triclinic C$_{16}$H$_{12}$N$_2$O$_8$PtS$_4$ [P$\bar{1}$, no. 2], at 6 gigapascals
functional: r²SCAN+D3(BJ)
distance from Pt to its farthest first-shell neighbor: 2.297 Å
volumetric change: -17.30 %

MoPd12 [Im-3]
functional: GGA-PBEsol
isotropic Poisson ratio (VRH): 0.364
longitudinal sound velocity v$_l$ (polycrystalline): 4.798 km s⁻¹
polycrystalline transverse sound velocity: 2.220 km s⁻¹
Debye temperature derived from elastic moduli: 301.2 K